Q: What does HSE06 on r2SCAN geometries give for an O atom (bonded to 1 In, 1 Ga and 1 Zn; 3.97 Å from the defect) at an O vacancy holding two H (charge 0; as two H on metals; the missing O was bonded to 1 Ga and 2 Zn; nearest metals Ga at 1.8 Å, Zn at 2.0 Å, Zn at 2.8 Å, In at 2.9 Å and Ga at 3.7 Å) in InGaZnO4 (amorphous, low density, 4.75 g/cm³) (remark: such values missed their lab check; a learned potential made the glass)?
A: The oxygen-17 quadrupolar coupling C_Q is 3.63 MHz.